Computed values

## Ti<sub>2</sub>NbCN<sub>2</sub>(110) surface (space group I4mm), film thickness 6.4 Å
hybrid DFT (HSE06) results
remark: doubtful
density of electronic states g(E) within roughly 0.2 eV on either side of the Fermi level: 0.286 states/eV per atom

## InSn(11-20) surface (space group P-6m2), film thickness 9.7 Å
DFT (PBEsol) results
remark: doubtful
density of electronic states g(E) within roughly 0.2 eV on either side of the Fermi level: 0.603 states/eV per atom

## TiNbAlN(11-20) surface (space group P-6m2), film thickness 6.0 Å
GAM results
density of electronic states g(E) within roughly 0.2 eV on either side of the Fermi level: 0.652 states/eV per atom

## Sc<sub>4</sub>Zn<sub>3</sub>Al(11-20) surface (space group R-3m), film thickness 9.4 Å
HSE12 results
density of electronic states g(E) within roughly 0.2 eV on either side of the Fermi level: 0.620 states/eV per atom

## TiNb<sub>4</sub>(110) surface (space group C2/m), film thickness 13.0 Å
r2SCAN+D3(BJ)-ATM results
density of electronic states g(E) within roughly 0.2 eV on either side of the Fermi level: 1.381 states/eV per atom

## LaCu<sub>2</sub>InGe(100) surface (space group P4/nmm), film thickness 8.5 Å
DFT (r2SCAN) results
density of electronic states g(E) within roughly 0.2 eV on either side of the Fermi level: 0.631 states/eV per atom

## CoSn, (10-10) film, about 10 Å thick, with Si for the outermost Sn
BEEF-vdW results
density of electronic states g(E) within roughly 0.2 eV on either side of the Fermi level: 0.935 states/eV per atom
spin polarisation of the electronic states near the Fermi level: -43.88 %
highest spin magnetic moment among all atomic sites: 0.544 μB

## Au<sub>4</sub>Al<sub>3</sub> (space group I4/mmm)
SCAN+rVV10 results
density of electronic states g(E) within roughly 0.2 eV on either side of the Fermi level: 0.121 states/eV per atom